DFT results

PbSnPd4Sc4 in P4/m, #83 by MS0 -> cell volume per atom 19.2 A^3/atom
BaMnRuP2 in I-4m2 by SevenNet-l3i5 (machine-learned potential) -> cell volume per atom 19.5 A^3/atom